Computed values

compound & space group & theory & density of states within about 0.2 eV of the Fermi energy [states/eV per atom] \\
\hline
rhombohedral Hf3Nb2C5 & R-3m, no. 166 & GGA-PBE & 0.233 \\